Simulation summary

| compound | space group | theory | volume per atom [Å³/atom] |
|---|---|---|---|
| ordered PbS0.6Se0.4 | I4/mmm | r²SCAN | 28 |
| ordered TaGaOBr0.5Cl3.5 | P1 | rev-vdW-DF2 | 23 |
| Al8N4P2SbAs | Pm | MACE-MPA-0 (machine-learned potential) | 16 |
| LiTiIrSn | F-43m | GGA-PBEsol | 15 |
| V2AlN | R-3m | GGA-PBEsol | 12 |
| Ti3Pd3SiGe2 | P-62m | GGA-PBEsol | 15 |
| ZrCoBi | F-43m | r2SCAN+rVV10 | 19 |
| YSc5C2 | C2/m | HSEsol | 20 |
| ordered CuIn1.5Ga0.5Te4 | F222 | GGA-PBEsol | 31 |
| Fe7Co2 | P-3m1 | r²SCAN | 11 |
| Lu4PdAuCu2 | Pm | HSE | 21 |
| Sr2ZnSeO6 | Fm-3m | BEEF-vdW | 12 |
| AgZn2TlS4 | I-42m | MACE-MPA-0 (machine-learned potential) | 23 |
| LaPrMo4Si4C2 | I4/mmm | PET-OMat-S (machine-learned potential) | 16 |
| Bi2OSF2 | Pmc21 | r²SCAN | 18 |
| Ta4Ir5Zn | P4/mmm | GGA-PBEsol | 15 |
| Mo4CoGaS8 | F-43m | r²SCAN | 17 |
| ordered Mg0.5Cd0.5Se0.5Te0.5 | R3m | GGA-PBEsol | 30 |
| ordered Hf1.5Zr0.5Ni2GaBi | C2 | SG4 | 18 |
| ordered Cd0.5Zn0.5Te0.375S0.625 | Cm | GGA-PBEsol | 25 |
| Fe5Ir | P4/mmm | r²SCAN | 12 |
| Rh5NiIn6 | P2/m | PET-OMat-S (machine-learned potential) | 17 |
| ThPbI2Br4 | Cc | r²SCAN | 41 |
| ordered Cs0.5K0.5NaTe0.75Se0.25 | Pm | HSE | 37 |
| Sr6ZrO8 | Fm-3m | GGA-PBEsol | 17 |
| TaNb3C2 | Pmn21 | PET-OMat-S (machine-learned potential) | 14 |
| ordered LiMg0.5Cd0.5As | P-4m2 | BEEF-vdW | 21 |
| ordered Pd3Al0.5In0.5 | Fm-3m | optB88-vdW | 16 |
| TiTaSb | I4/mmm | PET-OMat-S (machine-learned potential) | 20 |
| ordered PtSe0.25S1.75 | Pm | rev-vdW-DF2 | 19 |
| CePtIn | P-62m | GGA-PBEsol | 22 |
| Ce6Ge3Br4Cl2 | C2/m | rev-vdW-DF2 | 30 |